First-principles data

Fe3Ni2Pd2Pt in Amm2 (+1% equibiaxial strain in (010)) was studied in DFT (r2SCAN), where its magnetic moment equals 1.5 Bohr magnetons per atom.
Within DFT (LDA), AgAu3Pb4 in R3m is found to have an atomic volume of 23 A^3/atom.
Ba2O4Tc in I4/mmm was studied in MACE-MPA-0 (machine-learned potential) (remark: without LO-TO splitting), where its highest phonon wavenumber at q = 0 (without LO–TO splitting) equals 464 cm⁻¹.
Sr6AsP2At3 in C2/m was studied in hybrid DFT (HSE06), where its calculated direct band gap equals 2.245 eV.
Within PET-MAD-S 1.6 (machine-learned potential), WTa2Al8 in C2/m is found to have a ΔEf of -0.3 eV per atom.
Ca3GeO5 in P-43m (using the Sr3GeO5 cell parameters) was studied in hybrid DFT (HSE06), where its CBM effective mass equals 0.40 m_0.
Au3GeSr in P4/nmm was studied in DFT (r2SCAN), where its calculated band gap Eg equals 0.0 eV.
Within MN12-SX, F6Fr2Pt in Fm-3m is found to have a strong-absorption onset (α = 10 μm⁻¹) of 7.716 eV, a reflectance at 589 nm of 4.527 %, a n(589 nm) of 1.540, an extinction coefficient κ (λ = 589 nm) of 0.000, a n(193 nm) of 1.722 and an extinction coefficient κ (λ = 193 nm) of 0.000.
Ir2LaYZn in Pmmn (at a pressure of 6 GPa) was studied in DFT (PBEsol), where its D(E) averaged from about 0.4 eV below to about 0.4 eV above EF equals 0.572 states/eV per atom.
Within DFT (r2SCAN), NiZn7 in Fm-3m is found to have a density of 8.064 g/cc, a mean NN distance of 2.659 angstrom, a unit-cell edge length a of 7.520 angstrom and an avg. NN distance at the Ni site (12 neighbors) of 2.659 angstrom.
Within WC, Ag2CuIn in P3m1 (at a pressure of 12 GPa) is found to have a calculated band gap Eg of 0.0 eV.
Co5FeGe3 in P63/mcm was studied in PET-OMat-S (machine-learned potential), where its atomic volume equals 12 A^3/atom.